First-principles data

crystal; symmetry; functional; ΔE_mix vs. Fd-3m CsVN2 and Fd-3m KVN2 [meV atom⁻¹]
V4KCs3N8; P-4m2; OFR2; -1.846